| crystal | theory | remark | result |
|---|---|---|---|
| Ti adatom at a close-packed Ni(100) step | transition-state theory on RPBE | the same calculation in r2SCAN+rVV10 missed its lab check on barriers | rate per path of hopping along the step's foot (25 °C) 1.6e+06 s⁻¹; rate per path of hopping along the step's foot (100 °C) 3.1e+07 s⁻¹; rate per path of hopping along the step's foot (250 °C) 8.8e+08 s⁻¹; rate per path of hopping along the step's foot (400 °C) 5.7e+09 s⁻¹ |
| single Pd atom adsorbed at the B step edge (triangular microfacet) of Rh(111) | transition-state theory on r2SCAN+rVV10 with PBEsol's prefactor | this method missed its lab check on barriers; the slab's magnetism may be an artefact | rate per path of hopping along the step's foot (25 °C) 320 s⁻¹; rate per path of hopping along the step's foot (100 °C) 29000 s⁻¹; rate per path of hopping along the step's foot (250 °C) 5.1e+06 s⁻¹; rate per path of hopping along the step's foot (400 °C) 8.9e+07 s⁻¹ |
| a single Ni adatom at a B step (with a triangular microfacet) of Pt(111) | transition-state theory on r2SCAN+rVV10 with PBEsol's prefactor | this method missed its lab check on barriers; the slab's magnetism may be an artefact | rate per path of hopping along the step's foot (25 °C) 3.3e+06 s⁻¹; rate per path of hopping along the step's foot (100 °C) 4.8e+07 s⁻¹; rate per path of hopping along the step's foot (250 °C) 1e+09 s⁻¹; rate per path of hopping along the step's foot (400 °C) 5.6e+09 s⁻¹ |
| Mg monomer at an A step (square microfacet) on Cu(111) | transition-state theory on RPBE with r2SCAN+rVV10's prefactor | the same calculation in r2SCAN+rVV10 missed its lab check on barriers | rate per path of hopping along the step's foot (25 °C) 1.1e+10 s⁻¹; rate per path of hopping along the step's foot (100 °C) 3.5e+10 s⁻¹; rate per path of hopping along the step's foot (250 °C) 1.3e+11 s⁻¹ |